HSE06 ΔSCF on r2SCAN+rVV10 geometries gives a surface Hf atom (bonded to 6 O, and to S of the adsorbate; 2.0 Å below the adsorbate-free surface's top heavy atom) beside intact adsorbed EtSH on hydroxylated m-HfO2(-111) termination (per nm²: 2.3 terminal OH, 2.3 μ-OH, 2.3 H2O) (coverage 0.76 per nm²) (remark: its lab check passed, but had no case like this; less sure for a transition metal in a compound) a XPS chemical shift of Hf 4f7/2 from the substrate component of 0.22 eV.